We ran PBEsol on LaGe (Pnma) and found that its bulk modulus is 70 GPa.
We ran Boltzmann equation in r2SCAN on Mg3MoO6 (R3) and found that its off-diagonal fraction κOD/κL at 300 K (BTE, r2SCAN) is 6.99 %, its ratio of largest to smallest principal lattice thermal conductivity at 300 K from the phonon Boltzmann equation at the r²SCAN level is 1.10, its lowest directional κL at 300 K (r2SCAN, phonon BTE) is 6.15 W/m·K, its average frequency-normalised phonon broadening at 300 K at the r2SCAN level is 2.0 % and its κl,avg at T = 300 K (r²SCAN) is 6.55 W/m·K.
When the (11-20) face of hexagonal In3Zr5Mg (P63/mcm) is calculated with r2SCAN, the surface energy per unit area is 1.60 J/m².
We ran r2SCAN+rVV10 on the (100) face of cubic Pb3CaSe4 (Pm-3m) and found that its surface energy per unit area is 0.41 J/m².
When CdIn2SiAs4 (I-42m) is calculated with r2SCAN+rVV10, the V/N is 25.9 Å3/atom.
We ran r2SCAN on monoclinic ScCuSe2 (C2/m) and found that its magnetization M is 0.00 μB/atom.
When triclinic KSb2Se4 (P-1) is calculated with AMSET (on r2SCAN's bands), the electron mobility in the photodiode is 19.1 cm²/Vs and the μp in the photodiode is 12.4 cm²/Vs.
When Pr2InN (Cmcm) is calculated with r2SCAN, with independent particles, the Im(ñ) of the film at 193 nm is 1.60 and the index of refraction of the film at 193 nm is 1.30.